At the r2SCAN level, tetragonal VAl (P4/mmm) (fixed TiAl cell) shows a net magnetization of 0.11 μB per atom.

At the PBE+U level, triclinic Li4Ti3Cr2O12 (P-1) shows a net magnetization of 0.19 μB per atom.